We ran B2GP-PLYP-D3(BJ)//ωB97X-D3(BJ) on the gas-phase dissociative ionization e⁻ + SnHEt2 → SnHEt⁺ + C2H5 + 2 e⁻ (remark: not checked against measurements) and found that its thermochemical threshold energy at 0 K is 9.33 eV. We ran r2SCAN-D4//ωB97X-D3(BJ) on the dissociative (e,2e) reaction of gas-phase SiH(OH)3 leading to neutral Si(OH)3 and the H⁺ ion (remark: not checked against measurements) and found that its thermochemical threshold energy at 0 K is 17.49 eV. When the dissociative (e,2e) reaction of gas-phase SbFBr2 leading to neutral SbFBr and the Br⁺ ion is calculated with CCSD(T)//ωB97X-D3(BJ) (remark: not checked against measurements), the thermochemical threshold energy at 0 K is 14.53 eV. When the gas-phase dissociative ionization e⁻ + InMe(NMe2) → InMe⁺ + NMe2 + 2 e⁻ is calculated with r2SCAN-D4//ωB97X-D3(BJ) (remark: not checked against measurements), the thermochemical threshold energy at 0 K is 8.31 eV.